Computed values

silicon nitride wet-etch step in which aqueous F⁻ with NH4⁺ breaks the Si-N bond of the model cluster Si(NHSiH3)2F-NHSiH3, 1 M pre-complexed etchant, +3 explicit H2O, associative route; LC-ωPBE-D3(BJ)/SMD//B3LYP-D4 (remark: this method missed its lab check); Gibbs free energy of the product complex relative to the separated reactants at 25 °C -15.0 kJ/mol
breaking of the Si-O bond in a cluster model of SiO2, Si(OSiH3)2F-OSiH3, on reaction with NH2O⁻ in the aqueous phase, extra explicit waters: 3, etchant: 1 M, mechanism: associative; PBE0-D3(BJ)/SMD//B3LYP-D4 (remark: this method missed its lab check); Gibbs free energy of the product complex relative to the separated reactants at 25 °C -17.8 kJ/mol
Si-Si bond cleavage in Si(SiH3)(OH)F-SiH3 (a cluster model of silicon) by HF2⁻ in aqueous solution, extra explicit waters: 3, etchant: 1 M, mechanism: associative; LC-ωPBE-D3(BJ)/SMD//B3LYP-D4 (remark: this method missed its lab check); Gibbs free energy of the product complex relative to the separated reactants at 25 °C -112.3 kJ/mol